Simulation summary

r2SCAN meta-GGA gives elpasolite AlLiK2H6 (at 4.5 GPa) a frequency of the lowest Γ-point optical mode (negative values denote imaginary frequencies) of 180.0 cm^-1, an average high-frequency dielectric constant of 3.370, a n_avg (long-wavelength limit, mean over directions) of 1.836 and a birefringence (ne − no) of 0.000.
r2SCAN meta-GGA predicts that Au2ZrSr (P4/mmm) has a frequency of the lowest Γ-point optical mode (negative values denote imaginary frequencies) of 60.90 cm^-1.
PET-OMat-S (machine-learned potential) predicts that CuAl2AsTe2 (I-4m2) (remark: without LO-TO splitting) has a maximum zone-center phonon frequency (no LO-TO splitting) of 353 cm^-1.
r2SCAN+D3(BJ) predicts that TiHfGeSi3 (C2) has an average volume per atom of 15 Å³/atom.
PBEsol+DMFT predicts that delta′-NbN (P6_3/mmc) ((11-20) in-plane biaxial strain of +0.5%) has a highest long-lived on-site d-electron moment in the paramagnetic (PM) phase of 0.000 Bohr magnetons, an instantaneous d-shell moment (maximum over sites) of 1.566 Bohr magnetons and a ratio of the quasiparticle effective mass to the band mass of 1.073.
DFT-LDA predicts that Cu4V (C2/m) (remark: not the ground state) has a magnetic moment per atom of 0.0 μB per atom.
MACE-MPA-0 (machine-learned potential) gives HfCrSi2C4 (P3m1) a frequency of the lowest Γ-point optical mode (negative values denote imaginary frequencies) of 55.82 cm^-1.
LDA (VWN) predicts that Y3MgN (Pm-3m) ((001) in-plane biaxial strain of -3%) (remark: doubtful: the average over energy may be far from the value at the Fermi level itself, and can even change the other way) has a N(E) within ~0.2 eV of EF of 1.034 states/eV per atom.